## HfZrO4 (hafnium zirconate) (space group Pc), Sr_Hf defect, μ_tot(q = +2) = 2 μB, μ_tot(q = +1) = 1 μB
DD-r2SCAN results
remark: the same atoms are lower as another defect; from an extrapolated curve; such values missed their lab check
E(q = +2, R_eq of q = +1) − E(q = +2, R_eq of q = +2): 1.23 eV
Huang–Rhys factor in charge state +2, starting from the geometry of charge state +1: 38

## W_Zn-H complex near the a-HfO2/a-InGaZn4O7 interface, 0.3 Å deep in a-HfO2, measured from interface 1
HISS results
remark: one site in one model; one charge is only metastable; the glass itself may hold the carrier; includes a wider rearrangement of the stack; the same calculation in HSE06 missed its lab check
defect level (+3/+2) above E_V of a-InGaZn4O7: 3.68 eV

## gaseous VBr3, name: vanadium tribromide
binary-encounter-Bethe (BEB) theory on G0W0 levels//ωB97X-D3(BJ) results
remark: not checked against measurements
peak electron-impact total ionization cross section (TICS): 15.9 Å²
electron kinetic energy at the ionisation cross-section peak (E_peak): 65 eV

## V2AlC (vanadium aluminium carbide) (space group P6_3/mmc), Ag_V defect
PBEsol on r2SCAN geometries results
remark: not checked against measurements
defect formation energy of dissolved Ag, chemical potentials fixed by bulk Ag and bulk V: 3.55 eV

## reaction IrCp(CO)2* → Ir(CO)2* + (Cp)* on Ir(100)
r2SCAN+rVV10//rev-vdW-DF2 results
remark: the same calculation in rev-vdW-DF2 missed its lab check; it probably has a faster way to split
apparent activation energy relative to the gas-phase reactant: -4.52 eV

## WN (tungsten mononitride) (space group Pm-3m), S_i defect, lowest-energy site, S kicks out N and occupies its site, S coordinated by 4 W and 8 N, host N displaced off-lattice
r2SCAN results
remark: rough, from a coarse k-mesh
trace of the relaxation volume tensor: 14.1 Å³

## beta-Ga2O3 (space group C2/m), Ca on Ga's site next to a vacancy of O, charge +2, spin 1/2, on the Ga site with 4 O at a mean 1.84 Å and the O site with 3 Ga at a mean 1.91 Å, about C1 symmetry, nucleus: O with 3 Ga at 1.86 to 1.90 Å, 2.89 Å from the atom with the most spin
HSE06 results
isotropic hyperfine parameter a for ¹⁷O: -3.52 MHz
electron–nuclear dipolar coupling constant T for ¹⁷O (A∥ = A_iso + 2T): -5.13 MHz
C_Q(¹⁷O): 5.88 MHz
EFG asymmetry (V_xx − V_yy)/V_zz: 0.35
∫(ρ↑ − ρ↓) dV over the atom's Voronoi cell: 0.026 electrons
local s-channel spin population (PAW-sphere projection): 0.001 electrons

## amorphous InGaZnO4, reaction In-O + HCl → In-Cl + H-O of one molecule with one In-O bond, at one 2.15 Å bond picked as typical, with the attacked In bonded to 5 O, and the leaving O to 1 Ga, 1 Zn and 2 In at angles of 105°, 106° and 120° to the bond
r2SCAN+rVV10 results
remark: a learned potential made the glass; other bonds change too; the molecule falls apart with no barrier
ZPE(products) − ZPE(free reactant molecule) − ZPE(empty glass): 0.18 eV

## wurtzite GaN (space group P63mc), Cd on Ga's site next to interstitial H, in its lowest form at each charge
r2SCAN results
remark: not checked against measurements
lowest eigenvalue of the elastic dipole tensor in charge state 0 (positive for lattice expansion): 10.9 eV
P_2 (q = 0), elastic dipole tensor eigenvalue with P_1 ≤ P_2 ≤ P_3 (positive for expansion): 15.1 eV
P_1 in the 0 charge state (elastic dipole principal values ordered P_1 ≥ P_2 ≥ P_3, positive for dilatation of the crystal): 15.1 eV

## gas-phase protolysis TiCpCl3 + CH3OH → Ti(CH3O)Cl3 + CpH
CCSD(T)//ωB97X-D3(BJ) results
remark: the same calculation in ωB97M-V missed its lab check on transition metals' reaction enthalpies
298 K reaction enthalpy: 18.9 kJ mol⁻¹

## NiSi (space group Pnma), randomly placed F atoms on Si sites, 12.0 per 100 lattice sites, or 24% of the Si sites
PBEsol results
remark: the lattice partly rebuilt itself on relaxing; a cell changed shape, which a film might not allow; not fully relaxed
typical nearest-neighbour F–F separation: 2.59 Å
typical nearest-neighbor distance from F to Si: 2.83 Å
typical nearest-neighbor distance from F to Ni: 2.01 Å
typical nearest-neighbour Si–Si separation: 2.57 Å
typical nearest-neighbor distance from Si to Ni: 2.24 Å
typical nearest-neighbour Ni–Ni separation: 2.58 Å

## Ru (elemental ruthenium) (space group P6_3/mmc), Ar_i migration, rate-limiting transition state for 3D diffusion, Ar adjacent to 5 Ru
r2SCAN results
minimum Ar-Ru distance: 2.08 Å
distance between the Ar atom and the closest Ru site of the perfect lattice: 1.56 Å
jump length of Ar: 1.27 Å

## CH3N(CH2)CHCH(a) → CH3N(CH)CHCH(a) + H(a) on CoSi2(110)-Co/Si
RPBE//rev-vdW-DF2 results
E_TS − E_IS, with the adsorbed reactant as initial state: 0.25 eV

## diffusion of H along the Σ11 (113)[1-10] symmetric tilt GB in fcc Cu
RPBE results
remark: the same calculation in r2SCAN missed its lab check
activation energy for migration of interstitial H along [1-10]: 0.25 eV
activation energy for migration of interstitial H along [33-2]: 0.29 eV

## amorphous In-Zn mixed oxide with a molar In-to-Zn ratio of 1:3, O atom (bonded to 1 In and 3 Zn; 2.92 Å from the defect) at interstitial H (charge +1; as a hydroxyl; nearest metals Zn at 2.2 Å, Zn at 2.3 Å, Zn at 2.5 Å, Zn at 2.7 Å and Zn at 2.7 Å)
LAK on r2SCAN geometries results
remark: such values missed their lab check; a learned potential made the glass
¹⁷O quadrupolar coupling constant C_Q: -1.32 MHz

## α-cristobalite SiO2(101) surface with 4.9 single silanol groups per nm², band of the O-C stretch of CH2 bonded to C and O (mixed with the C-C stretch of CH3 bonded to C; one mode per cell) at the reacting site after the step O-H* + SiMe3(OEt) → O-SiMe2(OEt)* + CH4, 1.6 nm² per periodic cell
PBEsol results
remark: such values missed their lab check in r2SCAN+rVV10; the product may have lower forms
harmonic normal-mode frequency: 1042 cm-1

## amorphous In-Ga mixed oxide with a molar In-to-Ga ratio of 1:2, O atom (bonded to 2 In and 2 Ga; to 2 In and 1 Ga without the defect; 3.67 Å from the defect) at interstitial H (charge -1; as a hydroxyl; nearest metals Ga at 2.5 Å, In at 2.7 Å, Ga at 2.8 Å, Ga at 3.0 Å and In at 3.1 Å)
r2SCAN results
remark: not checked against measurements; a learned potential made the glass; metals trap two of the electrons, and in HSE06 such forms are almost never as stable as charge +1; without the cell's charged background, about 0.2 eV higher per unit of positive charge; with the core hole its sign may differ
initial-state ΔBE(O 1s) vs. the O mean in the defect-free film: -0.18 eV
initial-state ΔBE(O 1s) vs. the same atom without the defect: -0.04 eV

## gaseous Ru(C2H4), name: (ethylene)ruthenium
binary-encounter-Bethe (BEB) theory on G0W0 levels//ωB97X-D3(BJ) results
remark: not checked against measurements
electron-impact ionisation rate coefficient for Maxwellian electrons at kT = 2 eV: 1.8e-15 m³/s
electron-impact ionisation rate coefficient for Maxwellian electrons at kT = 3 eV: 8.8e-15 m³/s
electron-impact ionisation rate coefficient for Maxwellian electrons at kT = 5 eV: 3.8e-14 m³/s
electron-impact ionisation rate coefficient for Maxwellian electrons at kT = 10 eV: 1.4e-13 m³/s

## reaction Hf(CH3NCH2)(N(CH3)2)2(Cp)* → Hf(N(CH3)2)2(Cp)* + CH3NCH2* on Hf/N-terminated HfN(100)
r2SCAN+rVV10//rev-vdW-DF2 results
remark: the same calculation in rev-vdW-DF2 missed its lab check; only an estimate, as no saddle converged
E_TS − E_IS, with the adsorbed reactant as initial state: 0.92 eV

## bond scission of adsorbed CHCHCHCHCO that gives CCHCHCHCO* and H* on platinum (111)
rev-vdW-DF2 results
C-H bond length in the transition state (breaking bond): 1.49 Å
rigid-slab imaginary frequency at the first-order saddle point, given as a positive number: 757 cm-1
net atomic Bader charges summed over the adsorbate in the transition state: -0.11 e
zero-point energy correction to the forward activation energy: -0.12 eV

## amorphous oxide with a metal composition of In:Ga:Zn = 1:1:2, O atom (bonded to 2 In, 1 Ga and 1 Zn; 2.95 Å from the defect) at an O vacancy holding one H (charge -1; as H on metal; the missing O was bonded to 1 In, 1 Ga and 2 Zn; nearest metals In at 1.7 Å, Zn at 2.1 Å, Zn at 2.2 Å, Ga at 2.6 Å and Ga at 3.5 Å)
r2SCAN results
remark: such values missed their lab check; a learned potential made the glass; metals trap two of the electrons, and in HSE06 such forms are almost never as stable as charge +1
¹⁷O quadrupolar coupling constant C_Q: -4.05 MHz
electric-field-gradient (EFG) asymmetry η: 0.24

## threefold-coordinated Ge atom bonded to two Ge and one O, close to the HfO2/Ge(001) interface, 0.4 Å into the Ge from interface 2, the lower (001) face of Ge against HfO2, total charge 0, reaction: Ge• + HF → Ge-F + H
HSE06 results
remark: one path at one site in one model; may include a change elsewhere in the stack; not checked against measurements
ΔE_rxn (separated reactants → separated products): 1.61 eV

## breaking of the germanium-oxygen (Ge-O) bond of the SiGe model cluster Ge(SiH3)3-OH by OH⁻ in water, extra explicit waters: 3, etchant: 1 M, mechanism: associative
ωB97M-V/SMD//B3LYP-D4 results
remark: this method missed its lab check
largest free energy barrier at 25 °C measured from the reactants or any preceding minimum: 28.9 kJ mol⁻¹
log10(k_Eyring/s⁻¹) per bond at 25 °C with 1 mol/L etchant: 7.7
Eyring log(k_2/M⁻¹ s⁻¹) per bond at 25 °C and infinite dilution: 7.7

## initially bare Ge(100), with buckled dimers (p(2×2)), after adsorbing 7.8 Cl per nm², reaction 1/2 Cl2(g) → Cl(surface), 1.28 nm² cell
r2SCAN+rVV10 results
remark: this method missed its lab check on metals; a rebuilt layer, which a real surface needn't reach
average ΔE of reaction over the coverage range from zero to the present coverage: -1.98 eV
mean reaction energy between 6.2 nm⁻² and this coverage: -0.94 eV

## amorphous In-Zn mixed oxide with a molar In-to-Zn ratio of 5:1, O atom (bonded to 4 In; 3.94 Å from the defect) at an O vacancy (charge 0; the missing O was bonded to 3 In; nearest metals In at 1.8 Å, In at 1.9 Å, In at 2.2 Å, Zn at 3.4 Å and Zn at 3.5 Å)
r2SCAN results
remark: such values missed their lab check; a learned potential made the glass; it may ionize in a larger cell; includes a lasting rearrangement of the glass
¹⁷O quadrupolar coupling constant C_Q: -2.95 MHz
electric-field-gradient (EFG) asymmetry η: 0.64

## alpha-aluminum(III) oxide (space group R-3c), nearest-neighbor C_Al–Zn_Al pair, charge +2, spin 1, about C1 symmetry, nucleus: O with 4 Al at 1.86 to 2.03 Å, 2.54 Å from the atom with the most spin
PBEsol on HSE06 geometries results
isotropic hyperfine parameter a for ¹⁷O: -3.51 MHz
electron–nuclear dipolar coupling constant T for ¹⁷O (A∥ = A_iso + 2T): -7.66 MHz
C_Q(¹⁷O): 1.00 MHz
∫(ρ↑ − ρ↓) dV over the atom's Voronoi cell: 0.093 electrons

## initially clean Nb(110) after adsorption of 19.6 S atoms per nm², reaction H2S(g) → S(surface) + H2(g), 0.92 nm² slab cell
RPBE//r2SCAN+rVV10 results
remark: r2SCAN+rVV10 missed its lab check; a rebuilt layer, which a real surface needn't reach
average ΔE of reaction over the coverage range from zero to the present coverage: -1.77 eV

## elementary step SiF3N(CH3)2* → N(CH3)2* + SiF3* on CoSi(100) with mixed Co/Si termination
harmonic transition-state theory on rev-vdW-DF2 results
remark: this method missed its lab check on barriers; the saddle is mainly another motion than the bond's breaking
common logarithm of the reaction probability per molecule striking the surface from the gas at 300 °C: -2.8

## rhombohedral lanthanum aluminium oxide (space group R-3c), Co_Al defect, μ_tot(q = +1) = 1 μB, μ_tot(q = 0) = 0 μB
HSE06 results
mass-weighted structural difference ΔQ = (Σ m_i ΔR_i²)^½ between charge states +1 and 0: 1.43 amu^½ Å
largest single-atom relaxation between charge states +1 and 0: 0.05 Å

## unfunctionalized TiC(100), ordered monolayer of the thiol C4H10S (R-SH → RS* + ½ H2, R = butyl), grafting density 4.29 molecules/nm², 2 per simulation cell
BEEF-vdW on rev-vdW-DF2 geometries results
remark: not checked against measurements
grafting energy per molecule from the vapour onto the ungrafted surface (favourable when negative): -0.58 eV
Φ_bare: 4.65 eV

## surface reaction Al(CH3)2* + ZrCl4* → Al(CH3)2Cl* + ZrCl3* on Al-terminated D0_23-ZrAl3(110)
optB88-vdW//rev-vdW-DF2 results
remark: the same calculation in rev-vdW-DF2 missed its lab check
activation energy relative to the separately adsorbed reactants: 0.82 eV

## wurtzite aluminium nitride (space group P6_3mc), Ru_Al defect, charge -1, spin 1, about C3v symmetry, nucleus: N with 3 Al at 1.86 Å and 1 Ru at 2.13 Å, 2.13 Å from the atom with the most spin
r2SCAN on HSE06 geometries results
remark: the ground state is unsure
¹⁴N quadrupole coupling constant e²qQ/h: 1.84 MHz
∫(ρ↑ − ρ↓) dV over the atom's Voronoi cell: 0.009 electrons